First-principles data

| formula | symmetry | system | theory | remark | result |
|---|---|---|---|---|---|
| TaN | P-62m | Pd<sub>Ta</sub>, lowest-energy inequivalent site, rich limits bounded by the elemental phases or spontaneous vacancy formation, competing compounds not considered | RPBE on r2SCAN geometries | not checked against measurements; may not be converged with the cell's size | solution energy (Ta-rich, Pd from bulk Pd) 3.45 eV; solution energy (N-rich, Pd from bulk Pd) 1.48 eV |
| an extra Mn atom in fluorosilicate glass (SiOF) with 7% F | - | charge +1, Fermi level at mid-gap, mean over cells' lowest sites | r2SCAN+rVV10 on r2SCAN geometries | not checked against measurements; the glass is a bond-switching model | solution energy (against bulk Mn) 1.79 eV; solution energy (against a free Mn atom) -1.67 eV |